Computed values

cluster of 3 Rh atoms on the bare (0001) surface of α-Al2O3, lowest flat-lying form | r2SCAN+rVV10 (remark: the flat form isn't level) | minimum Rh-Rh interatomic distance in the cluster: 2.33 Å | min. distance to a surface oxygen atom: 2.23 Å | net atomic charge summed over the cluster, Bader method: -0.13 e | net spin magnetization of the cluster by Hirshfeld partitioning: 4.9 μ_B | cluster–substrate binding energy excluding the relaxation of the detached cluster (positive = bound): 3.93 eV
1T-PtSe2-monolayer-supported Rh6 cluster, lowest flat-lying form | r2SCAN+rVV10 (remark: the flat form isn't level) | minimum Rh-Rh interatomic distance in the cluster: 2.57 Å | min. distance to a surface selenium atom: 2.28 Å | net atomic charge summed over the cluster, Bader method: 0.27 e | net spin magnetization of the cluster by Hirshfeld partitioning: 4.8 μ_B | cluster–substrate binding energy excluding the relaxation of the detached cluster (positive = bound): 9.73 eV
a 4-atom Rh cluster on monolayer h-BN, lowest flat-lying form | r2SCAN+rVV10 | minimum Rh-Rh interatomic distance in the cluster: 2.55 Å | min. distance to a surface nitrogen atom: 2.16 Å | net atomic charge summed over the cluster, Bader method: 0.18 e | net spin magnetization of the cluster by Hirshfeld partitioning: 5.8 μ_B | cluster–substrate binding energy excluding the relaxation of the detached cluster (positive = bound): 2.15 eV
Rh_6 on clean GaN(10-10), lowest flat-lying form | r2SCAN+rVV10 (remark: the flat form isn't level) | minimum Rh-Rh interatomic distance in the cluster: 2.38 Å | min. distance to a surface nitrogen atom: 1.96 Å | net atomic charge summed over the cluster, Bader method: 0.10 e | net spin magnetization of the cluster by Hirshfeld partitioning: 3.8 μ_B | cluster–substrate binding energy excluding the relaxation of the detached cluster (positive = bound): 11.22 eV
Rh_4 on clean TiC(100), lowest heaped or upright form | r2SCAN+rVV10 | minimum Rh-Rh interatomic distance in the cluster: 2.46 Å | min. distance to a surface carbon atom: 1.91 Å | net atomic charge summed over the cluster, Bader method: -0.54 e | net spin magnetization of the cluster by Hirshfeld partitioning: 3.9 μ_B | cluster–substrate binding energy excluding the relaxation of the detached cluster (positive = bound): 9.05 eV
Rh_n cluster (n = 5) on a clean wurtzite ZnO(10-10) slab, lowest heaped or upright form | r2SCAN+rVV10 | minimum Rh-Rh interatomic distance in the cluster: 2.37 Å | min. distance to a surface oxygen atom: 2.22 Å | net atomic charge summed over the cluster, Bader method: 0.35 e | net spin magnetization of the cluster by Hirshfeld partitioning: 5.0 μ_B | cluster–substrate binding energy excluding the relaxation of the detached cluster (positive = bound): 6.12 eV
Rh_2/WC(0001)-W (clean surface, W-terminated), lowest flat-lying form | r2SCAN+rVV10 | minimum Rh-Rh interatomic distance in the cluster: 2.88 Å | min. distance to a surface tungsten atom: 2.46 Å | net atomic charge summed over the cluster, Bader method: -1.23 e | net spin magnetization of the cluster by Hirshfeld partitioning: 0.6 μ_B | cluster–substrate binding energy excluding the relaxation of the detached cluster (positive = bound): 10.25 eV
Rh_2 cluster on the bare (0001) surface of θ-TaN with Ta as the outermost layer, lowest flat-lying form | DFT (PBEsol) | minimum Rh-Rh interatomic distance in the cluster: 2.96 Å | min. distance to a surface tantalum atom: 2.47 Å | net atomic charge summed over the cluster, Bader method: -1.56 e | net spin magnetization of the cluster by Hirshfeld partitioning: 0.0 μ_B | cluster–substrate binding energy excluding the relaxation of the detached cluster (positive = bound): 13.00 eV
Rh ad-cluster of 2 atoms on Rh(111), lowest heaped or upright form | DFT (PBEsol) | minimum Rh-Rh interatomic distance in the cluster: 2.21 Å | min. distance to a surface rhodium atom: 2.42 Å | net atomic charge summed over the cluster, Bader method: 0.06 e | net spin magnetization of the cluster by Hirshfeld partitioning: 1.5 μ_B | cluster–substrate binding energy excluding the relaxation of the detached cluster (positive = bound): 4.03 eV
Rh_3 cluster on low-cristobalite SiO2(101) with 4.9 single silanol groups per square nanometre, lowest flat-lying form | r2SCAN+rVV10 (remark: may include a change of the surface itself; the flat form isn't level) | minimum Rh-Rh interatomic distance in the cluster: 2.34 Å | min. distance to a surface hydrogen atom: 2.26 Å | net atomic charge summed over the cluster, Bader method: 0.10 e | net spin magnetization of the cluster by Hirshfeld partitioning: 3.0 μ_B | cluster–substrate binding energy excluding the relaxation of the detached cluster (positive = bound): 1.59 eV
Rh_6 on clean MgO(100), lowest flat-lying form | r2SCAN+rVV10 | minimum Rh-Rh interatomic distance in the cluster: 2.43 Å | min. distance to a surface oxygen atom: 2.16 Å | net atomic charge summed over the cluster, Bader method: -0.81 e | net spin magnetization of the cluster by Hirshfeld partitioning: 4.0 μ_B | cluster–substrate binding energy excluding the relaxation of the detached cluster (positive = bound): 4.81 eV
6-atom Rh nanocluster on the CH3-capped Si(111) surface, one CH3 per top Si atom, lowest heaped or upright form | r2SCAN+rVV10 (remark: may include a change of the surface itself) | minimum Rh-Rh interatomic distance in the cluster: 2.40 Å | min. distance to a surface hydrogen atom: 1.92 Å | net spin magnetization of the cluster by Hirshfeld partitioning: 5.9 μ_B | cluster–substrate binding energy excluding the relaxation of the detached cluster (positive = bound): 2.94 eV
a 4-atom Rh cluster on bare RuO2(110), lowest flat-lying form | DFT (PBEsol) (remark: the slab's magnetism may be an artefact; its magnetic state differs between methods) | minimum Rh-Rh interatomic distance in the cluster: 2.36 Å | min. distance to a surface oxygen atom: 1.98 Å | net atomic charge summed over the cluster, Bader method: 1.17 e | net spin magnetization of the cluster by Hirshfeld partitioning: 0.0 μ_B | cluster–substrate binding energy excluding the relaxation of the detached cluster (positive = bound): 8.27 eV
1T-SnS2-monolayer-supported Rh4 cluster, lowest heaped or upright form | r2SCAN+rVV10 | minimum Rh-Rh interatomic distance in the cluster: 2.46 Å | min. distance to a surface sulfur atom: 2.24 Å | net atomic charge summed over the cluster, Bader method: 0.62 e | net spin magnetization of the cluster by Hirshfeld partitioning: 2.2 μ_B | cluster–substrate binding energy excluding the relaxation of the detached cluster (positive = bound): 6.29 eV
graphene-supported Rh_5 cluster, lowest flat-lying form | r2SCAN+rVV10 | minimum Rh-Rh interatomic distance in the cluster: 2.53 Å | min. distance to a surface carbon atom: 2.12 Å | net atomic charge summed over the cluster, Bader method: 0.64 e | net spin magnetization of the cluster by Hirshfeld partitioning: 4.6 μ_B | cluster–substrate binding energy excluding the relaxation of the detached cluster (positive = bound): 2.98 eV
Rh_5 on clean AlN(10-10), lowest flat-lying form | r2SCAN+rVV10 | minimum Rh-Rh interatomic distance in the cluster: 2.45 Å | min. distance to a surface nitrogen atom: 1.98 Å | net atomic charge summed over the cluster, Bader method: -1.29 e | net spin magnetization of the cluster by Hirshfeld partitioning: 4.5 μ_B | cluster–substrate binding energy excluding the relaxation of the detached cluster (positive = bound): 11.69 eV
Rh_3 on clean TiN(100), lowest heaped or upright form | r2SCAN+rVV10 | minimum Rh-Rh interatomic distance in the cluster: 2.45 Å | min. distance to a surface nitrogen atom: 1.96 Å | net atomic charge summed over the cluster, Bader method: -1.03 e | net spin magnetization of the cluster by Hirshfeld partitioning: 1.4 μ_B | cluster–substrate binding energy excluding the relaxation of the detached cluster (positive = bound): 6.52 eV
rhodium cluster containing 3 atoms, supported on silver(111), lowest heaped or upright form | r2SCAN+rVV10 | minimum Rh-Rh interatomic distance in the cluster: 2.38 Å | min. distance to a surface silver atom: 2.67 Å | net atomic charge summed over the cluster, Bader method: -0.10 e | net spin magnetization of the cluster by Hirshfeld partitioning: 4.3 μ_B | cluster–substrate binding energy excluding the relaxation of the detached cluster (positive = bound): 4.06 eV
rhodium cluster containing 6 atoms, supported on tantalum(110), lowest heaped or upright form | r2SCAN+rVV10 | minimum Rh-Rh interatomic distance in the cluster: 2.53 Å | min. distance to a surface tantalum atom: 2.45 Å | net atomic charge summed over the cluster, Bader method: -3.98 e | net spin magnetization of the cluster by Hirshfeld partitioning: 0.0 μ_B | cluster–substrate binding energy excluding the relaxation of the detached cluster (positive = bound): 23.98 eV
rhodium cluster containing 3 atoms, supported on tungsten(110), lowest heaped or upright form | r2SCAN+rVV10 | minimum Rh-Rh interatomic distance in the cluster: 2.48 Å | min. distance to a surface tungsten atom: 2.46 Å | net atomic charge summed over the cluster, Bader method: -1.22 e | net spin magnetization of the cluster by Hirshfeld partitioning: 1.7 μ_B | cluster–substrate binding energy excluding the relaxation of the detached cluster (positive = bound): 10.13 eV
Rh_6 cluster on monolayer MoS2, lowest flat-lying form | r2SCAN+rVV10 (remark: the program warned about an electronic state; the flat form isn't level) | minimum Rh-Rh interatomic distance in the cluster: 2.50 Å | min. distance to a surface sulfur atom: 2.19 Å | net atomic charge summed over the cluster, Bader method: 0.67 e | net spin magnetization of the cluster by Hirshfeld partitioning: 3.3 μ_B | cluster–substrate binding energy excluding the relaxation of the detached cluster (positive = bound): 9.18 eV
a 2-atom Rh cluster on Cu(111), lowest flat-lying form | r2SCAN+rVV10 | minimum Rh-Rh interatomic distance in the cluster: 2.38 Å | min. distance to a surface copper atom: 2.43 Å | net atomic charge summed over the cluster, Bader method: -0.23 e | net spin magnetization of the cluster by Hirshfeld partitioning: 2.6 μ_B | cluster–substrate binding energy excluding the relaxation of the detached cluster (positive = bound): 5.73 eV
a 5-atom Rh cluster on bare rutile TiO2(110), lowest flat-lying form | r2SCAN+rVV10 (remark: depends on the slab's thickness) | minimum Rh-Rh interatomic distance in the cluster: 2.45 Å | min. distance to a surface oxygen atom: 1.99 Å | net atomic charge summed over the cluster, Bader method: 0.91 e | net spin magnetization of the cluster by Hirshfeld partitioning: 2.7 μ_B | cluster–substrate binding energy excluding the relaxation of the detached cluster (positive = bound): 7.13 eV
a 5-atom Rh cluster on β-Si3N4(10-10) with 4.5 NH2 and 4.5 NH per nm², lowest heaped or upright form | r2SCAN+rVV10 (remark: may include a change of the surface itself; an atom lies within the surface) | minimum Rh-Rh interatomic distance in the cluster: 2.36 Å | min. distance to a surface nitrogen atom: 2.13 Å | net atomic charge summed over the cluster, Bader method: -0.43 e | net spin magnetization of the cluster by Hirshfeld partitioning: 1.0 μ_B | cluster–substrate binding energy excluding the relaxation of the detached cluster (positive = bound): 5.04 eV
Rh_5 on clean RuAl(110), lowest flat-lying form | DFT (PBEsol) | minimum Rh-Rh interatomic distance in the cluster: 2.54 Å | min. distance to a surface aluminum atom: 2.40 Å | net atomic charge summed over the cluster, Bader method: -3.02 e | net spin magnetization of the cluster by Hirshfeld partitioning: 0.0 μ_B | cluster–substrate binding energy excluding the relaxation of the detached cluster (positive = bound): 18.88 eV